Calculated properties

rock-salt InAs (space group Fm-3m) was studied in r2SCAN meta-GGA, where its average DOS within approximately ±0.4 eV of the Fermi level equals 0.529 states/eV per atom.

Aluminum-site gallium (3-fold site) in Ba3Al5 (space group P63/mmc) (1/20 substitution) was studied in r2SCAN meta-GGA, where its lattice constant a equals 6.014 Å, its c-axis length equals 14.90 Å, its mean distance between the dopant and its 3 nearest neighbours equals 2.701 Å and its relative change in volume per atom equals -0.479 %.

an Y3AlN(110) slab (space group Cmcm) (10.2-Å-thick slab) was studied in GGA-PBEsol, where its average DOS within approximately ±0.4 eV of the Fermi level equals 0.827 states/eV per atom.

FrK2Ag2AuBi2 (space group C2/m) was studied in GGA-PBEsol, where its formation energy equals -0.27 eV atom⁻¹.

Within HSE06 hybrid DFT, zinc-site aluminum in CdHg2ZnS4 (space group R3m) (1/4 substitution) (remark: doubtful: it includes the strain energy of another functional's geometry) is found to have a substitutional energy of 0.24 eV.

Within WC, WMo2Cr (space group P4/mmm) (remark: doubtful) is found to have an average DOS within approximately ±0.2 eV of the Fermi level of 0.638 states/eV per atom and a mean Fermi velocity ⟨v_F⟩ of 4.024 10⁵ m/s.

Within r2SCAN+D3(BJ), Sn3O4 (space group P21/c) is found to have an electron effective mass of 0.53 m₀.

Within r2SCAN meta-GGA, Ca6PdAu5 (space group Cmmm) is found to have an average DOS within approximately ±0.4 eV of the Fermi level of 0.547 states/eV per atom.